Computed values

* rock-salt TiN (Fm-3m), Re substituting for Ti, 1 in 16: PET-MAD-S 1.6 (machine-learned potential) substitution energy 5.1 eV
* Al$_{3}$Cu$_{7}$ (C2/m), (100) surface, thickness t = 12.8 Å: r2SCAN surface formation energy 1.7 J/m²
* Y$_{2}$S$_{3}$ (yttrium sulfide) (Pnma), (010) surface, thickness t = 7.7 Å: HSE06 theoretical E$_{g}$ (direct) 2.983 eV; vs observed: bulk Y2S3 (monoclinic, P21/m): band gap 2.58 eV
* X2-Sc2SiO5 (C2/c), neutral Si interstitial, 32-atom cell: HSE06 theoretical E$_{LUMO}$ − E$_{HOMO}$ 2.299 eV
* ZrTe$_{3}$ (zirconium tritelluride), neutral Zr on the Te site (Zr$_{Te}$) (next to 4 Zr) in a sheet, 32-atom host supercell: HSE06 (remark: doubtful) electron work function 5.1 eV
* SnCu$_{2}$Tl$_{2}$Se$_{4}$ (Fmm2), neutral Se vacancy (V$_{Se}$) (site 1 of 2), 36-atom supercell, referenced to the pure elements: r2SCAN E$_{form}$ 1.0 eV
* MoW3S4Se4 (Pm): rev-vdW-DF2 atomic volume 19 A^3/atom
* GdScGe (I4/mmm): MS0 near-Fermi-level density of states (DOS, window half-width ≈ 0.2 eV) 0.452 states/eV per atom, spin polarization P close to the Fermi level 56.47 %, largest atomic spin magnetic moment 7.119 Bohr magnetons
* Ta$_{2}$Hf$_{2}$MoZr$_{3}$C$_{4}$N$_{4}$ (C2/m): HSE06 theoretical band-gap energy 0.0 eV
* ZnSnHfN (Cmcm): PET-OMAD-S (machine-learned potential) elastic Debye temperature θ$_{D}$ 220.3 K
* BiNaK$_{2}$ (P6$_{3}$/mmc), neutral Bi vacancy (V$_{Bi}$), 32-atom supercell, referenced to the pure elements: WC (remark: doubtful: it includes the strain energy of another functional's geometry) E$_{form}$ 2.6 eV
* PtSn$_{2}$S$_{2}$Se$_{4}$ (P3m1), neutral Se vacancy (V$_{Se}$) (site 3 of 4), 63-atom supercell, referenced to the pure elements: HSE06 (remark: doubtful: it includes the strain energy of another functional's geometry) E$_{form}$ 2.4 eV
* Ti2ZnAl (P4/mmm), neutral Al vacancy, 32-atom cell: r2SCAN mean outward relaxation of the nearest neighbours around the defect -0.007 Å, maximum atomic displacement in the host lattice 0.059 Å
* Ga$_{2}$AlMn$_{3}$Sc$_{6}$C$_{3}$ (C2/m): PET-OMat-S (machine-learned potential) G$_{VRH}$ 81.95 GPa, Young's modulus (Voigt–Reuss–Hill average) 202.7 GPa, highest phonon frequency at q = 0 for the cell used in the calculation 783.4 cm⁻¹, mixing energy relative to Sc$_{2}$MnGaC and Sc$_{2}$MnAlC in the P4/mmm structure -0.741 meV atom⁻¹, polycrystalline Poisson's ratio ν (Hill average) 0.237, v$_{L}$ (polycrystal) 7.176 km s⁻¹
* SrRuCoO6 (P312): r2SCAN lattice parameter a 5.030 Å, unit cell dimension c 5.300 Å
* InRu$_{3}$Zr$_{2}$ (P4/mmm), neutral In on the Ru site (In$_{Ru}$) (next to 4 In, 6 Ru and 4 Zr), 24-atom supercell, referenced to the pure elements: SCAN+rVV10 (remark: doubtful: it includes the strain energy of another functional's geometry) E$_{form}$ 1.3 eV
* ordered LaPd$_{2}$In$_{0.5}$Al$_{0.5}$ (P$\bar{3}$m1), (10$\bar{1}$0) surface, thickness t = 11.7 Å: HSE06 (remark: doubtful) near-Fermi-level density of states (DOS, window half-width ≈ 0.2 eV) 0.472 states/eV per atom
* BiGa$_{3}$Pt$_{4}$Sr$_{2}$ (C222), substitutional Sn on the Ga site (Sn$_{Ga}$) (4-fold site), 1/9 substitution: HSE06 near-Fermi-level density of states (DOS, window half-width ≈ 0.4 eV) 0.342 states/eV per atom
* CuIrCa$_{2}$N (P4/mmm), neutral B in an interstitial position (B$_{i}$), 30-atom supercell, referenced to the pure elements: SG4 (remark: doubtful: it includes the strain energy of another functional's geometry) E$_{form}$ 0.5 eV
* SnAgPd$_{2}$ (Fm$\bar{3}$m), (110) surface, thickness t = 6.8 Å: PBEsol surface formation energy 1.2 J/m²
* Ga$_{2}$In$_{5}$PSb$_{6}$ (R3m), substitutional Sn on the In site (Sn$_{In}$) (site 4 of 5), doped with 20% tin: r2SCAN (remark: doubtful) net magnetic moment of the simulation cell (spin only) 0.102 Bohr magnetons, largest atomic spin magnetic moment 0.030 Bohr magnetons
* BiCuPd$_{6}$ (P4/mmm), substitutional Sb on the Bi site (Sb$_{Bi}$), 1/4 substitution: rev-vdW-DF2 near-Fermi-level density of states (DOS, window half-width ≈ 0.4 eV) 0.917 states/eV per atom
* Ta2VMoC2 (P3m1), neutral V-on-Mo antisite, 24-atom cell, from the pure elements: PET-OMat-S (machine-learned potential) E$_{form}$ -0.3 eV
* BaMg2AgSi (I4mm), (100) surface, 4.5 Å film: vdW-DF2 electron work function 2.8 eV
* TaNbMo2C2 (P3m1), neutral C vacancy (next to 3 Mo and 3 Nb), 24-atom cell: HSE06 near-Fermi-level density of states (DOS, window half-width ≈ 0.4 eV) 0.401 states/eV per atom
* AlRhFeHf (F$\bar{4}$3m), (110) surface, thickness t = 10.8 Å: PBEsol net magnetic moment μ 0.1 μB/atom
* Ti3SnC (Cmcm), neutral He interstitial, 30-atom cell: r2SCAN near-Fermi-level density of states (DOS, window half-width ≈ 0.4 eV) 0.599 states/eV per atom
* In$_{2}$Ir$_{2}$La (I4/mmm), (100) surface, thickness t = 6.4 Å: PBEsol surface formation energy 1.2 J/m²
* Pd5CuAs (P4/mmm), neutral Pd vacancy (11-fold site), 28-atom cell: PBEsol near-Fermi-level density of states (DOS, window half-width ≈ 0.4 eV) 0.615 states/eV per atom
* GeSi$_{8}$C (R3m), (11$\bar{2}$0) surface, thickness t = 5.6 Å: r2SCAN (remark: doubtful: it includes the strain energy of another functional's geometry) surface formation energy 1.2 J/m²
* HgSb2 (I41/amd), (110) surface, 6.2 Å film: PBEsol (remark: doubtful) near-Fermi-level density of states (DOS, window half-width ≈ 0.2 eV) 0.693 states/eV per atom
* B2 FeCo (Pm$\bar{3}$m), neutral Fe on the Co site (Fe$_{Co}$), 32-atom host supercell: r2SCAN mean outward relaxation of the nearest neighbours around the defect 0.002 Å, maximum atomic displacement in the host lattice 0.005 Å